Computed values

Compound, Space group, Method, Remark, Volume [Å³ per atom]
InPbTe, C2/m, r2SCAN+D3(BJ), -, 37.8
TaSbO5, Pmc21, MACE-MPA-0+D3(BJ) (machine-learned potential), "doubtful: the cells may differ in a second way, such as a distortion that only some of them made, so their differences needn't come from the stated change", 14.1
cubic SrFeO3, -, PBEsol, -, 10.8
HfInN2, P4/nmm, r2SCAN, -, 12.2
Ba3NiRu2Ir3Sb5As, P1, r2SCAN, -, 24.3
Zn3SeTe2, Cc, r2SCAN, -, 26.5
MgAuZn2, I4/mmm, r2SCAN+SOC, -, 15.6
Cd3AlGa2Bi3Te3, Cm, HSE06, -, 33.6
La4NiPdN4, Cmmm, PBEsol, -, 16.9
Ba2InTe4, P21/m, PBEsol, -, 36.7
Mg6Zn3HgS2Te8, Cm, PBEsol, -, 29.7
Mn2Zr2CGe2, I4/mmm, PBEsol, -, 14.1